Relaxed structures from a DFT study of W at the coincidence interface of Cu(111) with Ta-terminated WC-type TaN(0001)

They can include metastable forms and reference structures, such as a clean host or a free molecule. Learned potentials proposed many of the starting structures, and made any amorphous part.

A periodic cell (Cu84N27Ta36), relaxed in r2SCAN with the first 30 atoms held:
147
Lattice="7.5849 4.3791 0 -7.5849 4.3791 0 0 0 25.7241" pbc="T T T"
N 2.486 1.462 21.23
N -0.05 2.927 21.23
N 5.007 2.927 21.23
N -2.579 4.377 21.23
N 2.478 4.377 21.23
N 7.535 4.377 21.23
N -0.042 5.841 21.23
N 5.015 5.841 21.23
N 2.478 7.306 21.23
Ta -0.865 1.463 22.699
Ta -3.431 2.9 22.699
Ta 1.626 2.899 22.699
Ta -5.96 4.403 22.699
Ta -0.904 4.404 22.699
Ta 4.153 4.404 22.699
Ta -3.393 5.842 22.699
Ta 1.664 5.842 22.699
Ta -0.902 7.279 22.699
Cu -1.906 1.466 25.014
Cu 0.795 1.462 24.975
Cu -5.442 3.501 25.014
Cu -0.385 3.5 25.014
Cu 4.672 3.501 25.014
Cu -2.908 3.8 25.014
Cu 2.149 3.8 25.014
Cu -4.434 5.844 25.014
Cu -1.733 5.841 24.975
Cu 0.622 5.845 25.014
Cu 3.324 5.841 24.975
Cu -0.38 8.179 25.014
Cu -0.489 0.814 1.361
Cu -4.227 2.961 1.365
Cu -1.739 2.966 1.359
Cu 0.831 2.961 1.368
Cu 3.32 2.965 1.36
Cu -5.557 5.125 1.368
Cu -0.498 5.125 1.371
Cu 4.557 5.124 1.372
Cu -3.016 5.193 1.363
Cu 2.042 5.19 1.365
Cu -1.696 7.34 1.369
Cu 0.791 7.342 1.36
Cu -3.005 2.268 3.432
Cu -0.479 2.282 3.427
Cu 2.055 2.267 3.43
Cu -6.811 4.46 3.428
Cu -4.272 4.464 3.423
Cu -1.751 4.463 3.435
Cu 0.787 4.461 3.431
Cu 3.308 4.457 3.439
Cu 5.842 4.465 3.431
Cu -0.472 6.646 3.439
Cu -2.998 6.66 3.432
Cu 2.054 6.655 3.429
Cu -1.751 1.585 5.494
Cu 0.777 1.585 5.48
Cu -5.542 3.77 5.481
Cu -3.013 3.773 5.493
Cu -0.482 3.773 5.5
Cu 2.048 3.765 5.502
Cu 4.582 3.77 5.51
Cu -4.266 5.962 5.486
Cu -1.739 5.961 5.506
Cu 0.789 5.953 5.5
Cu 3.311 5.954 5.497
Cu -0.483 8.15 5.501
Cu -0.492 0.9 7.543
Cu -4.292 3.079 7.542
Cu -5.549 5.28 7.514
Cu 0.778 7.438 7.549
Cu -1.749 3.087 7.556
Cu 0.776 3.081 7.562
Cu 3.316 3.078 7.572
Cu 2.058 5.247 7.578
Cu -3.012 5.271 7.56
Cu -0.472 5.271 7.581
Cu 4.573 5.275 7.573
Cu -1.739 7.458 7.586
Cu -6.812 4.543 9.536
Cu 2.014 2.415 9.623
Cu -3.03 2.463 9.604
Cu -4.355 4.598 9.573
Cu -1.748 4.588 9.622
Cu 5.875 4.623 9.635
Cu 2.029 6.703 9.614
Cu -3.01 6.753 9.641
Cu -0.5 2.376 9.652
Cu 0.804 4.562 9.664
Cu 3.4 4.564 9.682
Cu -0.507 6.759 9.691
Cu 1.52 1.028 11.671
Cu 0.57 3.175 11.736
Cu -1.702 3.371 11.715
Cu -0.039 8.102 11.739
Cu 3.285 2.474 11.762
Cu 5.224 3.793 11.771
Cu -3.784 4.421 11.845
Cu 0.288 5.626 11.834
Cu -1.967 5.892 11.757
Cu 4.426 5.961 11.814
Cu 2.468 4.654 11.893
Cu 2.204 7.158 11.924
Ta -0.89 1.432 13.887
Ta -3.427 2.904 14.027
Ta 1.662 2.901 14.024
Ta -5.946 4.352 14.021
Ta -0.875 4.36 13.997
Ta 4.151 4.364 14.039
Ta -3.415 5.832 14.05
Ta -0.894 7.258 14.015
Ta 1.639 5.817 14.079
N -0.047 2.894 15.449
N 2.483 1.442 15.494
N 5.013 2.906 15.497
N -2.57 4.362 15.485
N 2.482 4.36 15.51
N 7.533 4.364 15.455
N -0.049 5.819 15.499
N 5.02 5.822 15.46
N 2.485 7.285 15.504
Ta -0.888 1.446 16.879
Ta -3.412 2.907 16.911
Ta 1.637 2.904 16.911
Ta -5.947 4.368 16.91
Ta -0.888 4.363 16.904
Ta 4.171 4.368 16.915
Ta -3.416 5.826 16.918
Ta 1.639 5.826 16.928
Ta -0.888 7.288 16.909
N -0.049 2.908 18.35
N 2.481 1.451 18.36
N 5.012 2.913 18.361
N -2.572 4.37 18.359
N 2.482 4.369 18.363
N 7.536 4.375 18.35
N -0.049 5.831 18.36
N 5.016 5.832 18.352
N 2.483 7.293 18.362
Ta -0.89 1.457 19.799
Ta -3.417 2.916 19.805
Ta 1.638 2.916 19.805
Ta -5.947 4.376 19.805
Ta -0.889 4.375 19.804
Ta 4.168 4.376 19.806
Ta -3.418 5.836 19.807
Ta 1.638 5.836 19.809
Ta -0.889 7.297 19.805

A slab (Cu84N27Ta36W), relaxed in r2SCAN with the first 30 atoms held:
148
Lattice="7.5849 4.3791 0 -7.5849 4.3791 0 0 0 36.35" pbc="T T F"
N 2.486 1.462 13.709
N -0.051 2.927 13.709
N 5.006 2.927 13.709
N -2.579 4.377 13.709
N 2.478 4.377 13.709
N 7.534 4.377 13.709
N -0.042 5.842 13.709
N 5.014 5.842 13.709
N 2.478 7.306 13.709
Ta -0.865 1.463 15.178
Ta -3.431 2.9 15.178
Ta 1.625 2.899 15.178
Ta -5.961 4.404 15.178
Ta -0.904 4.404 15.178
Ta 4.153 4.404 15.178
Ta -3.393 5.842 15.178
Ta 1.663 5.842 15.178
Ta -0.903 7.279 15.178
Cu -1.906 1.466 17.493
Cu 0.795 1.462 17.453
Cu -5.442 3.501 17.493
Cu -0.385 3.501 17.493
Cu 4.671 3.501 17.493
Cu -2.908 3.8 17.493
Cu 2.148 3.8 17.493
Cu -4.435 5.845 17.493
Cu -1.733 5.841 17.453
Cu 0.622 5.845 17.493
Cu 3.323 5.841 17.453
Cu -0.38 8.179 17.493
W -4.262 4.382 4.599
Ta -0.893 1.458 6.506
Ta -3.403 2.894 6.506
Ta 1.626 2.943 6.468
Ta -5.98 4.382 6.506
Ta -0.866 4.382 6.468
Ta 4.171 4.382 6.506
Ta 1.625 5.821 6.468
Ta -3.402 5.87 6.506
Ta -0.893 7.306 6.506
N 2.48 1.464 7.954
N -0.047 2.923 7.96
N 5.028 2.956 7.998
N -2.575 4.382 7.954
N 2.48 4.382 7.96
N 7.498 4.382 7.998
N -0.048 5.841 7.96
N 5.028 5.808 7.997
N 2.48 7.3 7.954
Ta -0.889 1.464 9.394
Ta -3.417 2.92 9.387
Ta 1.639 2.92 9.38
Ta -5.95 4.382 9.387
Ta -0.893 4.382 9.38
Ta 4.164 4.382 9.394
Ta -3.417 5.844 9.387
Ta 1.639 5.843 9.38
Ta -0.889 7.299 9.394
N 2.481 1.463 10.834
N -0.046 2.925 10.838
N 5.009 2.922 10.84
N -2.576 4.382 10.834
N 2.477 4.381 10.838
N 7.537 4.381 10.84
N -0.046 5.838 10.838
N 5.009 5.841 10.84
N 2.48 7.301 10.834
Ta -0.891 1.463 12.286
Ta -3.419 2.923 12.283
Ta 1.638 2.923 12.282
Ta -5.946 4.381 12.283
Ta -0.89 4.381 12.282
Ta 4.166 4.381 12.285
Ta -3.419 5.841 12.283
Ta 1.637 5.841 12.282
Ta -0.89 7.301 12.286
Cu -0.479 0.772 19.571
Cu -4.218 2.918 19.571
Cu -1.729 2.924 19.564
Cu 0.839 2.918 19.571
Cu 3.327 2.924 19.564
Cu -5.546 5.082 19.572
Cu -0.49 5.083 19.572
Cu 4.567 5.082 19.572
Cu -3.008 5.151 19.571
Cu 2.049 5.151 19.571
Cu -1.69 7.297 19.571
Cu 0.799 7.304 19.564
Cu -2.987 2.189 21.637
Cu -0.459 2.203 21.637
Cu 2.07 2.189 21.637
Cu -6.792 4.383 21.638
Cu -4.256 4.386 21.633
Cu -1.736 4.383 21.638
Cu 0.801 4.386 21.633
Cu 3.321 4.383 21.638
Cu 5.857 4.386 21.633
Cu -2.988 6.582 21.637
Cu -0.459 6.568 21.637
Cu 2.069 6.582 21.637
Cu -1.724 1.466 23.701
Cu 0.803 1.466 23.7
Cu -5.518 3.658 23.702
Cu -2.991 3.655 23.702
Cu -0.461 3.658 23.702
Cu 2.066 3.655 23.702
Cu 4.596 3.658 23.702
Cu -4.252 5.845 23.701
Cu -1.725 5.846 23.7
Cu 0.805 5.845 23.701
Cu 3.331 5.846 23.7
Cu -0.462 8.035 23.702
Cu -0.458 0.739 25.767
Cu -4.251 2.928 25.767
Cu -1.722 2.928 25.766
Cu 0.806 2.928 25.767
Cu 3.334 2.928 25.766
Cu -5.515 5.118 25.767
Cu -2.986 5.118 25.767
Cu -0.458 5.118 25.767
Cu 2.071 5.118 25.767
Cu 4.598 5.118 25.767
Cu -1.722 7.307 25.767
Cu 0.806 7.307 25.766
Cu -2.982 2.201 27.826
Cu -0.453 2.2 27.826
Cu 2.075 2.201 27.826
Cu -6.774 4.39 27.826
Cu -4.246 4.391 27.825
Cu -1.718 4.39 27.826
Cu 0.81 4.391 27.825
Cu 3.339 4.39 27.826
Cu 5.867 4.391 27.825
Cu -2.982 6.58 27.826
Cu -0.454 6.58 27.826
Cu 2.075 6.58 27.826
Cu -1.718 1.471 29.867
Cu 0.811 1.471 29.868
Cu -5.51 3.66 29.867
Cu -2.982 3.66 29.867
Cu -0.453 3.66 29.867
Cu 2.074 3.66 29.867
Cu 4.603 3.66 29.867
Cu -4.246 5.85 29.867
Cu -1.718 5.85 29.868
Cu 0.811 5.85 29.867
Cu 3.339 5.85 29.868
Cu -0.454 8.04 29.867

A slab (Cu84N27Ta36W, net moment 1 μB), relaxed in r2SCAN with the first 30 atoms held:
148
Lattice="7.5849 4.3791 0 -7.5849 4.3791 0 0 0 36.35" pbc="T T F"
N 2.486 1.462 13.709
N -0.051 2.927 13.709
N 5.006 2.927 13.709
N -2.579 4.377 13.709
N 2.478 4.377 13.709
N 7.534 4.377 13.709
N -0.042 5.842 13.709
N 5.014 5.842 13.709
N 2.478 7.306 13.709
Ta -0.865 1.463 15.178
Ta -3.431 2.9 15.178
Ta 1.625 2.899 15.178
Ta -5.961 4.404 15.178
Ta -0.904 4.404 15.178
Ta 4.153 4.404 15.178
Ta -3.393 5.842 15.178
Ta 1.663 5.842 15.178
Ta -0.903 7.279 15.178
Cu -1.906 1.466 17.493
Cu 0.795 1.462 17.453
Cu -5.442 3.501 17.493
Cu -0.385 3.501 17.493
Cu 4.671 3.501 17.493
Cu -2.908 3.8 17.493
Cu 2.148 3.8 17.493
Cu -4.435 5.845 17.493
Cu -1.733 5.841 17.453
Cu 0.622 5.845 17.493
Cu 3.323 5.841 17.453
Cu -0.38 8.179 17.493
W 7.537 4.383 4.563
Ta -0.893 1.467 6.492
Ta -3.424 2.912 6.489
Ta 1.635 2.918 6.488
Ta -5.943 4.382 6.491
Ta -0.879 4.382 6.489
Ta 4.171 4.382 6.488
Ta 1.635 5.846 6.488
Ta -3.425 5.852 6.49
Ta -0.893 7.298 6.491
N 2.48 4.382 7.941
N 2.488 1.491 7.979
N -0.027 2.943 7.979
N 4.98 2.93 7.979
N -2.576 4.382 7.961
N 7.537 4.382 7.974
N -0.027 5.821 7.979
N 4.98 5.834 7.979
N 2.488 7.273 7.979
Ta -0.891 1.463 9.388
Ta -3.42 2.92 9.386
Ta 1.639 2.924 9.384
Ta -5.946 4.382 9.388
Ta -0.889 4.382 9.386
Ta 4.164 4.382 9.384
Ta -3.42 5.843 9.386
Ta 1.639 5.839 9.384
Ta -0.891 7.3 9.388
N 2.481 1.462 10.84
N -0.048 2.922 10.84
N 5.009 2.922 10.84
N -2.576 4.382 10.841
N 2.48 4.381 10.838
N 7.537 4.381 10.837
N -0.047 5.841 10.84
N 5.009 5.841 10.84
N 2.48 7.301 10.84
Ta -0.891 1.462 12.282
Ta -3.418 2.922 12.283
Ta 1.638 2.922 12.283
Ta -5.946 4.381 12.282
Ta -0.89 4.381 12.283
Ta 4.166 4.381 12.283
Ta -3.419 5.841 12.283
Ta 1.638 5.841 12.283
Ta -0.89 7.301 12.282
Cu -0.482 0.771 19.571
Cu -4.22 2.917 19.571
Cu -1.731 2.923 19.564
Cu 0.837 2.917 19.571
Cu 3.325 2.923 19.564
Cu -5.548 5.081 19.572
Cu -0.492 5.081 19.572
Cu 4.565 5.081 19.572
Cu -3.01 5.15 19.571
Cu 2.047 5.15 19.571
Cu -1.692 7.296 19.571
Cu 0.797 7.302 19.564
Cu -2.99 2.187 21.637
Cu -0.463 2.201 21.637
Cu 2.066 2.187 21.637
Cu -6.796 4.381 21.638
Cu -4.26 4.384 21.633
Cu -1.74 4.381 21.638
Cu 0.797 4.384 21.633
Cu 3.317 4.381 21.638
Cu 5.853 4.384 21.633
Cu -2.992 6.58 21.637
Cu -0.462 6.566 21.637
Cu 2.065 6.58 21.637
Cu -1.729 1.463 23.701
Cu 0.798 1.464 23.7
Cu -5.523 3.655 23.703
Cu -2.996 3.653 23.702
Cu -0.466 3.655 23.703
Cu 2.061 3.653 23.702
Cu 4.59 3.655 23.703
Cu -4.257 5.843 23.701
Cu -1.73 5.843 23.7
Cu 0.799 5.843 23.701
Cu 3.326 5.843 23.7
Cu -0.468 8.032 23.702
Cu -0.464 0.735 25.767
Cu -4.257 2.925 25.767
Cu -1.728 2.924 25.766
Cu 0.8 2.925 25.767
Cu 3.328 2.925 25.766
Cu -5.521 5.115 25.767
Cu -2.992 5.114 25.767
Cu -0.465 5.115 25.767
Cu 2.064 5.114 25.767
Cu 4.592 5.115 25.767
Cu -1.729 7.304 25.767
Cu 0.8 7.304 25.766
Cu -2.989 2.197 27.826
Cu -0.46 2.197 27.826
Cu 2.067 2.197 27.826
Cu -6.782 4.386 27.826
Cu -4.253 4.387 27.826
Cu -1.725 4.386 27.826
Cu 0.803 4.387 27.826
Cu 3.332 4.386 27.826
Cu 5.86 4.387 27.826
Cu -2.989 6.576 27.826
Cu -0.461 6.576 27.826
Cu 2.068 6.576 27.826
Cu -1.726 1.467 29.867
Cu 0.803 1.466 29.868
Cu -5.518 3.656 29.867
Cu -2.99 3.656 29.867
Cu -0.461 3.656 29.867
Cu 2.066 3.656 29.867
Cu 4.595 3.656 29.867
Cu -4.254 5.846 29.867
Cu -1.725 5.846 29.868
Cu 0.803 5.846 29.867
Cu 3.331 5.846 29.868
Cu -0.462 8.035 29.867

A slab (Cu83N27Ta36W), relaxed in r2SCAN with the first 30 atoms held:
147
Lattice="7.5849 4.3791 0 -7.5849 4.3791 0 0 0 36.35" pbc="T T F"
N 2.486 1.462 13.709
N -0.051 2.927 13.709
N 5.006 2.927 13.709
N -2.579 4.377 13.709
N 2.478 4.377 13.709
N 7.534 4.377 13.709
N -0.042 5.842 13.709
N 5.014 5.842 13.709
N 2.478 7.306 13.709
Ta -0.865 1.463 15.178
Ta -3.431 2.9 15.178
Ta 1.625 2.899 15.178
Ta -5.961 4.404 15.178
Ta -0.904 4.404 15.178
Ta 4.153 4.404 15.178
Ta -3.393 5.842 15.178
Ta 1.663 5.842 15.178
Ta -0.903 7.279 15.178
Cu -1.906 1.466 17.493
Cu 0.795 1.462 17.453
Cu -5.442 3.501 17.493
Cu -0.385 3.501 17.493
Cu 4.671 3.501 17.493
Cu -2.908 3.8 17.493
Cu 2.148 3.8 17.493
Cu -4.435 5.845 17.493
Cu -1.733 5.841 17.453
Cu 0.622 5.845 17.493
Cu 3.323 5.841 17.453
Cu -0.38 8.179 17.493
Ta -0.89 1.462 6.5
Ta -3.419 2.922 6.5
Ta 1.638 2.922 6.5
Ta -5.947 4.382 6.5
Ta -0.89 4.382 6.5
Ta 4.166 4.382 6.5
Ta -3.419 5.841 6.5
Ta 1.638 5.841 6.5
Ta -0.89 7.301 6.5
N 2.481 1.462 7.971
N -0.048 2.922 7.971
N 5.009 2.922 7.971
N -2.576 4.382 7.971
N 2.48 4.382 7.971
N 7.537 4.382 7.971
N -0.048 5.842 7.971
N 5.009 5.842 7.971
N 2.48 7.301 7.971
Ta -0.891 1.462 9.386
Ta -3.419 2.922 9.386
Ta 1.638 2.922 9.386
Ta -5.947 4.382 9.386
Ta -0.89 4.382 9.386
Ta 4.166 4.382 9.386
Ta -3.419 5.841 9.386
Ta 1.638 5.841 9.386
Ta -0.89 7.301 9.386
N 2.481 1.462 10.837
N -0.048 2.922 10.837
N 5.009 2.922 10.837
N -2.576 4.382 10.837
N 2.48 4.381 10.837
N 7.537 4.382 10.837
N -0.047 5.842 10.837
N 5.009 5.841 10.837
N 2.48 7.301 10.837
Ta -0.891 1.462 12.284
Ta -3.418 2.922 12.284
Ta 1.638 2.922 12.284
Ta -5.947 4.381 12.284
Ta -0.89 4.381 12.284
Ta 4.167 4.381 12.284
Ta -3.419 5.841 12.284
Ta 1.637 5.841 12.284
Ta -0.89 7.302 12.284
Cu -0.48 0.773 19.571
Cu -4.221 2.919 19.572
Cu -1.734 2.926 19.562
Cu 0.838 2.92 19.57
Cu 3.326 2.924 19.562
Cu -5.549 5.085 19.573
Cu -0.494 5.084 19.571
Cu 4.565 5.086 19.572
Cu -3.009 5.153 19.571
Cu 2.046 5.155 19.57
Cu -1.693 7.298 19.571
Cu 0.798 7.307 19.562
Cu -2.991 2.192 21.637
Cu -0.467 2.208 21.631
Cu 2.066 2.193 21.637
Cu -6.796 4.387 21.64
Cu -4.26 4.39 21.629
Cu -1.74 4.387 21.639
Cu 0.796 4.389 21.632
Cu 3.316 4.383 21.633
Cu 5.853 4.389 21.632
Cu -2.992 6.584 21.638
Cu -0.458 6.574 21.633
Cu 2.065 6.585 21.639
Cu -1.73 1.474 23.703
Cu 0.795 1.478 23.694
Cu -5.519 3.665 23.702
Cu -2.995 3.663 23.7
Cu -0.467 3.668 23.703
Cu 2.062 3.659 23.703
Cu 4.594 3.659 23.703
Cu 3.33 5.846 23.695
Cu -4.255 5.851 23.699
Cu -1.722 5.856 23.693
Cu 0.806 5.854 23.702
Cu -0.462 8.044 23.703
Cu -0.468 0.751 25.764
Cu -4.255 2.929 25.766
Cu -1.728 2.935 25.769
Cu 0.793 2.939 25.763
Cu 3.329 2.935 25.768
Cu -5.526 5.13 25.765
Cu -2.985 5.129 25.764
Cu -0.458 5.13 25.764
Cu 2.067 5.118 25.764
Cu 4.592 5.117 25.763
Cu -1.721 7.317 25.764
Cu 0.801 7.315 25.771
Cu -2.97 2.178 27.838
Cu -0.463 2.208 27.828
Cu 2.05 2.241 27.838
Cu -6.819 4.394 27.84
Cu -1.692 4.394 27.838
Cu 0.801 4.399 27.819
Cu 3.33 4.397 27.828
Cu 5.859 4.396 27.82
Cu -2.977 6.618 27.838
Cu -0.463 6.587 27.831
Cu 2.046 6.557 27.84
W -4.256 4.397 27.937
Cu -1.701 1.467 29.881
Cu 0.802 1.479 29.878
Cu -0.44 3.652 29.881
Cu 2.068 3.696 29.88
Cu 4.591 3.697 29.881
Cu 0.775 5.846 29.884
Cu -1.727 5.858 29.879
Cu 3.33 5.857 29.878
Cu -0.486 8.03 29.884
Cu -2.963 3.65 29.974
Cu -5.549 3.651 29.976
Cu -4.257 5.892 29.974

A slab (Cu83N27Ta36W, net moment 1 μB), relaxed in r2SCAN with the first 30 atoms held:
147
Lattice="7.5849 4.3791 0 -7.5849 4.3791 0 0 0 36.35" pbc="T T F"
N 2.486 1.462 13.709
N -0.051 2.927 13.709
N 5.006 2.927 13.709
N -2.579 4.377 13.709
N 2.478 4.377 13.709
N 7.534 4.377 13.709
N -0.042 5.842 13.709
N 5.014 5.842 13.709
N 2.478 7.306 13.709
Ta -0.865 1.463 15.178
Ta -3.431 2.9 15.178
Ta 1.625 2.899 15.178
Ta -5.961 4.404 15.178
Ta -0.904 4.404 15.178
Ta 4.153 4.404 15.178
Ta -3.393 5.842 15.178
Ta 1.663 5.842 15.178
Ta -0.903 7.279 15.178
Cu -1.906 1.466 17.493
Cu 0.795 1.462 17.453
Cu -5.442 3.501 17.493
Cu -0.385 3.501 17.493
Cu 4.671 3.501 17.493
Cu -2.908 3.8 17.493
Cu 2.148 3.8 17.493
Cu -4.435 5.845 17.493
Cu -1.733 5.841 17.453
Cu 0.622 5.845 17.493
Cu 3.323 5.841 17.453
Cu -0.38 8.179 17.493
W 2.48 4.383 4.564
Ta -0.896 1.473 6.49
Ta -3.421 2.918 6.488
Ta 1.636 2.919 6.491
Ta -5.935 4.381 6.489
Ta -0.886 4.382 6.488
Ta 4.17 4.382 6.491
Ta -3.421 5.846 6.488
Ta 1.635 5.846 6.492
Ta -0.896 7.291 6.489
N -2.576 4.382 7.941
N -2.569 1.491 7.979
N -5.083 2.943 7.979
N -0.076 2.93 7.979
N 2.48 4.382 7.974
N 7.537 4.382 7.961
N -5.083 5.821 7.979
N -0.076 5.834 7.979
N -2.569 7.273 7.979
Ta -0.891 1.464 9.386
Ta -3.417 2.924 9.384
Ta 1.638 2.921 9.388
Ta -5.945 4.382 9.386
Ta -0.893 4.382 9.384
Ta 4.167 4.381 9.388
Ta -3.418 5.839 9.384
Ta 1.637 5.842 9.388
Ta -0.891 7.3 9.386
N 2.481 1.462 10.84
N -0.048 2.922 10.84
N 5.009 2.922 10.84
N -2.576 4.382 10.838
N 2.48 4.381 10.837
N 7.537 4.381 10.841
N -0.048 5.841 10.84
N 5.009 5.842 10.84
N 2.481 7.301 10.84
Ta -0.891 1.462 12.283
Ta -3.418 2.922 12.283
Ta 1.638 2.922 12.282
Ta -5.947 4.381 12.283
Ta -0.89 4.381 12.283
Ta 4.167 4.381 12.282
Ta -3.419 5.841 12.283
Ta 1.637 5.841 12.282
Ta -0.89 7.302 12.283
Cu -0.483 0.77 19.571
Cu -4.221 2.916 19.57
Cu -1.733 2.923 19.563
Cu 0.835 2.916 19.572
Cu 3.324 2.923 19.564
Cu -5.549 5.081 19.572
Cu -3.01 5.149 19.57
Cu -0.492 5.081 19.572
Cu 2.045 5.15 19.572
Cu 4.563 5.081 19.573
Cu -1.693 7.295 19.571
Cu 0.796 7.303 19.563
Cu -2.993 2.186 21.637
Cu -0.465 2.2 21.637
Cu 2.065 2.187 21.64
Cu -6.798 4.382 21.637
Cu -4.261 4.385 21.633
Cu -1.74 4.379 21.637
Cu 0.796 4.383 21.636
Cu 3.315 4.38 21.64
Cu 5.852 4.382 21.633
Cu -2.993 6.579 21.638
Cu -0.462 6.565 21.637
Cu 2.064 6.58 21.638
Cu -1.734 1.461 23.698
Cu 0.795 1.465 23.702
Cu -5.524 3.658 23.699
Cu -2.997 3.651 23.7
Cu -0.467 3.652 23.704
Cu 2.059 3.652 23.71
Cu 4.587 3.653 23.704
Cu -4.258 5.843 23.704
Cu -1.729 5.841 23.697
Cu 0.8 5.842 23.704
Cu 3.323 5.842 23.702
Cu -0.47 8.031 23.7
Cu -0.469 0.736 25.762
Cu -4.261 2.927 25.762
Cu -1.73 2.92 25.762
Cu 0.801 2.926 25.777
Cu 3.325 2.925 25.776
Cu -5.522 5.122 25.766
Cu -2.99 5.115 25.762
Cu -0.459 5.11 25.766
Cu 2.063 5.112 25.777
Cu 4.585 5.111 25.767
Cu -1.729 7.299 25.763
Cu 0.802 7.305 25.762
Cu -2.993 2.193 27.813
Cu -0.455 2.2 27.823
Cu -6.783 4.387 27.812
Cu -4.259 4.387 27.812
Cu -1.725 4.385 27.812
Cu 5.854 4.386 27.812
Cu -3.001 6.579 27.823
Cu -0.464 6.571 27.813
Cu 2.064 6.565 27.823
Cu 2.065 2.219 27.862
Cu 0.821 4.374 27.862
Cu 3.309 4.373 27.861
Cu 0.786 1.444 29.834
Cu -0.49 3.653 29.833
Cu 4.616 3.653 29.833
Cu -4.244 5.825 29.835
Cu 0.788 5.867 29.835
Cu 3.338 5.865 29.834
Cu -1.732 1.463 29.861
Cu -5.521 3.658 29.861
Cu -2.994 3.655 29.867
Cu -1.727 5.843 29.862
Cu -0.465 8.034 29.867

A slab (Cu84N27Ta36W, net moment 0.9 μB), relaxed in r2SCAN with the first 30 atoms held:
148
Lattice="7.5849 4.3791 0 -7.5849 4.3791 0 0 0 36.35" pbc="T T F"
N 2.486 1.462 13.709
N -0.051 2.927 13.709
N 5.006 2.927 13.709
N -2.579 4.377 13.709
N 2.478 4.377 13.709
N 7.534 4.377 13.709
N -0.042 5.842 13.709
N 5.014 5.842 13.709
N 2.478 7.306 13.709
Ta -0.865 1.463 15.178
Ta -3.431 2.9 15.178
Ta 1.625 2.899 15.178
Ta -5.961 4.404 15.178
Ta -0.904 4.404 15.178
Ta 4.153 4.404 15.178
Ta -3.393 5.842 15.178
Ta 1.663 5.842 15.178
Ta -0.903 7.279 15.178
Cu -1.906 1.466 17.493
Cu 0.795 1.462 17.453
Cu -5.442 3.501 17.493
Cu -0.385 3.501 17.493
Cu 4.671 3.501 17.493
Cu -2.908 3.8 17.493
Cu 2.148 3.8 17.493
Cu -4.435 5.845 17.493
Cu -1.733 5.841 17.453
Cu 0.622 5.845 17.493
Cu 3.323 5.841 17.453
Cu -0.38 8.179 17.493
Ta -2.076 2.923 4.514
Ta -0.878 1.443 6.497
Ta 1.675 2.922 6.479
Ta -5.931 4.376 6.506
Ta -0.878 4.402 6.497
Ta 4.177 4.385 6.47
Ta -3.408 5.839 6.47
Ta 1.654 5.847 6.506
Ta -0.885 7.301 6.488
W -3.457 2.922 6.573
N 5.006 2.922 7.949
N 2.483 1.461 7.961
N -0.043 2.922 7.957
N -2.568 4.392 7.955
N 2.483 4.383 7.961
N 7.551 4.366 7.967
N 5.017 5.831 7.955
N -0.033 5.857 7.968
N 2.431 7.301 8.004
Ta -0.888 1.463 9.384
Ta -3.423 2.922 9.398
Ta 1.638 2.922 9.383
Ta -5.949 4.386 9.394
Ta -0.888 4.381 9.384
Ta 4.167 4.382 9.382
Ta -3.418 5.841 9.382
Ta 1.635 5.837 9.394
Ta -0.894 7.301 9.384
N 2.483 1.464 10.837
N -0.047 2.922 10.834
N 5.008 2.922 10.834
N -2.576 4.382 10.834
N 2.482 4.379 10.837
N 7.536 4.381 10.836
N -0.049 5.842 10.836
N 5.009 5.841 10.834
N 2.48 7.301 10.84
Ta -0.891 1.462 12.283
Ta -3.418 2.922 12.285
Ta 1.639 2.922 12.283
Ta -5.947 4.382 12.286
Ta -0.89 4.381 12.283
Ta 4.167 4.381 12.283
Ta -3.419 5.842 12.283
Ta 1.637 5.841 12.286
Ta -0.891 7.301 12.283
Cu -0.482 0.771 19.571
Cu -4.22 2.917 19.571
Cu -1.731 2.923 19.564
Cu 0.837 2.917 19.571
Cu 3.325 2.923 19.564
Cu -5.549 5.081 19.572
Cu -3.01 5.15 19.571
Cu -0.492 5.081 19.572
Cu 2.046 5.15 19.571
Cu 4.565 5.081 19.572
Cu -1.692 7.296 19.571
Cu 0.797 7.302 19.564
Cu -2.991 2.187 21.637
Cu -0.463 2.2 21.637
Cu 2.066 2.187 21.637
Cu -6.796 4.381 21.638
Cu -4.26 4.384 21.633
Cu -1.74 4.381 21.638
Cu 0.797 4.384 21.633
Cu 3.317 4.381 21.638
Cu 5.853 4.384 21.633
Cu -2.992 6.579 21.637
Cu -0.462 6.566 21.637
Cu 2.065 6.579 21.637
Cu -1.729 1.463 23.701
Cu 0.798 1.463 23.7
Cu -5.523 3.655 23.703
Cu -2.996 3.652 23.702
Cu -0.467 3.655 23.703
Cu 2.06 3.652 23.702
Cu 4.59 3.655 23.702
Cu -4.258 5.842 23.701
Cu -1.731 5.843 23.7
Cu 0.799 5.842 23.701
Cu 3.326 5.843 23.7
Cu -0.468 8.032 23.702
Cu -0.465 0.735 25.767
Cu -4.257 2.924 25.767
Cu -1.729 2.924 25.766
Cu 0.799 2.924 25.767
Cu 3.328 2.924 25.766
Cu -5.522 5.114 25.767
Cu -2.993 5.114 25.767
Cu -0.465 5.114 25.767
Cu 2.064 5.114 25.767
Cu 4.592 5.114 25.767
Cu -1.729 7.303 25.767
Cu 0.799 7.303 25.766
Cu -2.99 2.197 27.826
Cu -0.461 2.196 27.826
Cu 2.067 2.196 27.826
Cu -6.782 4.386 27.826
Cu -4.254 4.386 27.826
Cu -1.725 4.386 27.826
Cu 0.803 4.387 27.826
Cu 3.331 4.386 27.826
Cu 5.859 4.386 27.826
Cu -2.989 6.575 27.826
Cu -0.461 6.576 27.826
Cu 2.067 6.575 27.826
Cu -1.726 1.466 29.867
Cu 0.802 1.466 29.868
Cu -5.518 3.656 29.867
Cu -2.991 3.656 29.867
Cu -0.462 3.656 29.867
Cu 2.066 3.656 29.867
Cu 4.595 3.656 29.867
Cu -4.254 5.845 29.867
Cu -1.726 5.845 29.868
Cu 0.802 5.845 29.867
Cu 3.331 5.845 29.868
Cu -0.462 8.035 29.867
